| crystal | space group | theory | shear modulus μ [GPa] | tensile modulus [GPa] |
|---|---|---|---|---|
| SiB2CS2 | R-3m | r2SCAN+rVV10 | 57 | 136 |
| ScMo3Mn2Ru6Ga4 | R-3m | r²SCAN | 88 | 232 |
| Ca2CuNiN2 | P4_2/mnm | PBEsol | 56 | 142 |
| Na2ZnBe2O4 | Cm | r²SCAN | 23 | 61 |
| LuScO3 | P6_3cm | r²SCAN | 77 | 200 |
| V3Mn4Ga | R-3m | r²SCAN | 73 | 171 |
| Co4Al3Ge | Im-3m | r²SCAN | 117 | 291 |
| FePt3 | I4/mmm | r²SCAN | 81 | 218 |
| Be2As2O7 | P-1 | PBEsol | 119 | 292 |
| Cu3Ga3Al2P2Se6 | I-43m | r2SCAN+rVV10 | 36 | 94 |
| NaCo2S4 | P2/m | r²SCAN | 20 | 54 |
| Zr2Ir3Pt3 | P4mm | r²SCAN | 142 | 362 |
| Mn3CoAl10 | P6_3/mmc | r²SCAN | 79 | 190 |
| Sr8Ni4O15 | C2/m | r²SCAN | 67 | 169 |
| Ca2VO3 | P-3m1 | r2SCAN+U | 93 | 227 |
| antiperovskite Mg3AsN | Pm-3m | r²SCAN | 80 | 188 |
| antiperovskite Ca3SnO | Pm-3m | r2SCAN+rVV10 | 53 | 124 |
| HfTi7MnB18 | P6mm | r²SCAN | 253 | 570 |
| Zr2Fe2Sn | P4/mbm | PBEsol | 56 | 148 |
| HfVPd6 | Fm-3m | r²SCAN | 89 | 231 |
| Sr3Cu2Tc3O10 | P-1 | r2SCAN+U | 68 | 179 |
| TiFe3As4 | Pm | r²SCAN | 65 | 156 |
| Th3IrO4H5 | P4/mbm | r2SCAN+rVV10 | 53 | 142 |
| MgMo2O7 | P-1 | r²SCAN | 37 | 92 |
| MgFe10V6O24 | C2/m | r²SCAN | 57 | 155 |
| NiCr2O4 | I41/amd | r2SCAN+U | 64 | 173 |
| Mn2B5 | C2/m | PBEsol | 232 | 552 |
| cubic Mn-I boracite (Mn3B7O13I) | - | r2SCAN+U | 89 | 226 |
| Be4NiO5 | Pmn21 | r2SCAN+U | 129.1 | 322 |
| beta-PdCu | - | r²SCAN | 50 | 137 |
| BiGaO3 | P2_1/m | r²SCAN | 29 | 79 |
| YPtBi | F-43m | r2SCAN+D4 | 48 | 123 |